ZrTeS (space group C2/m, No. 12)
functional: r²SCAN+rVV10
computed layer band gap: 0.12 eV
computed layer least direct gap: 0.47 eV
computed layer band gap with spin-orbit coupling: 0.07 eV

VP<sub>2</sub>S<sub>6</sub> (space group P1, No. 1)
functional: r²SCAN+rVV10
computed layer band gap: 0.62 eV
computed layer least direct gap within one spin: 0.65 eV

Be<sub>2</sub>(AsO<sub>4</sub>)(OH)·2H<sub>2</sub>O (space group P2<sub>1</sub>/c, No. 14)
functional: HSE06
computed layer band gap: 6.43 eV

IrAsS<sub>4</sub> (space group C2/m, No. 12)
functional: HSE06
computed layer band gap: 1.37 eV

Bi<sub>3</sub>SCl<sub>7</sub> (space group P3m1, No. 156)
functional: r²SCAN+rVV10
computed layer band gap: 2.91 eV
computed layer least direct gap: 3.43 eV
computed layer band gap with spin-orbit coupling: 2.17 eV

C<sub>6</sub>H<sub>7</sub>ClCoN<sub>2</sub>O<sub>3</sub> (space group P2<sub>1</sub>/c, No. 14)
functional: HSE06
computed layer band gap: 2.73 eV

ZrP<sub>2</sub>S<sub>6</sub> (space group R3, No. 146)
functional: HSE06
computed layer band gap: 2.93 eV

LiCrP<sub>2</sub>S<sub>6</sub> (space group C2/c, No. 15)
functional: r²SCAN+rVV10
computed layer band gap: 2.50 eV
computed layer least direct gap: 2.53 eV

MgMn<sub>2</sub>O<sub>8</sub> (space group P-3m1, No. 164)
functional: HSE06
computed layer band gap: 3.08 eV

Ge<sub>2</sub>VBr<sub>6</sub> (space group C2/m, No. 12)
functional: r²SCAN+U+rVV10
computed layer band gap: 2.29 eV

NbTe<sub>2</sub> (niobium ditelluride) (space group P6<sub>3</sub>/mmc, No. 194), layer: kind 2 of 2
functional: r²SCAN+rVV10
computed layer band gap: 0.09 eV
computed layer least direct gap within one spin: 0.69 eV
computed layer band gap with spin-orbit coupling: 0.00 eV

Ta<sub>2</sub>PdSe<sub>6</sub> (space group C2/m, No. 12)
functional: r²SCAN+rVV10
computed layer band gap: 0.00 eV

Zr<sub>2</sub>SbSe<sub>2</sub> (space group R-3m, No. 166)
functional: r²SCAN+rVV10
computed layer band gap: 0.00 eV

C8H7KO2Se (space group P21/c)
functional: HSE06
computed layer band gap: 3.90 eV

GdHIF (space group R-3m, No. 166)
functional: HSE06
computed layer band gap: 4.46 eV

MoP<sub>2</sub>O<sub>8</sub> (space group P2<sub>1</sub>2<sub>1</sub>2, No. 18)
functional: HSE06
computed layer band gap: 5.25 eV